Within RPBE + defect scattering theory, substitutional Cd (Cd_Ta) in Ta [Im-3m] is found to have a dρ_0/dc (c → 0) of 5.38 μΩ cm per at.%.
A native Si interstitial (Si_i) in TaSi2 [P6222] was studied in RPBE + defect scattering theory (remark: not checked against measurements), where its Tr(Δρ0)/(3c) (c → 0) equals 50.2 μΩ cm per at.%.
Within r2SCAN + defect scattering theory, interstitial C (C_i) in AuAl2 [Fm-3m] (remark: not checked against measurements; spin-orbit coupling would change it) is found to have a dρ_0/dc (c → 0) of 17.0 μΩ cm per at.%.
Within LAK + defect scattering theory, interstitial C in PtSi [Pnma] (remark: not checked against measurements; the crystal distorts easily, so it may depend on the cell; a host atom left its site as it relaxed; may depend on the cell's size) is found to have a Tr(Δρ0)/(3c) (c → 0) of 54.4 μΩ cm per at.%.
Within RPBE + defect scattering theory, a Ru-on-Al antisite defect (Ru_Al) in Ru2Al3 [I4/mmm] (crystallographic Al site with multiplicity 4 and Wyckoff letter e) (remark: not checked against measurements; it's magnetic in only some functionals) is found to have a Tr(Δρ0)/(3c) (c → 0) of 79.3 μΩ cm per at.%.
Within PBEsol + defect scattering theory, off-center Cl on the W site in Al5W [P6322] (remark: not checked against measurements; only the initial slope, as a whole at.% may add far less) is found to have a Tr(Δρ0)/(3c) (c → 0) of 97.0 μΩ cm per at.%.
Within PBEsol + defect scattering theory, off-center Zr on Co's site in CoSi2 [Fm-3m] (remark: not checked against measurements; may not be converged with the cell's size) is found to have a dρ_0/dc (c → 0) of 20.4 μΩ cm per at.%.
Within PBEsol + defect scattering theory, a native Nb interstitial (Nb_i) in Nb3Al [Pm-3n] (with one aluminum atom dislodged from its original site) (remark: not checked against measurements; the lattice has imaginary phonons in one or more functionals; may not be converged with the cell's size; less reliable, as a host atom has left its site; may depend on the cell's size) is found to have a dρ_0/dc (c → 0) of 71.8 μΩ cm per at.%.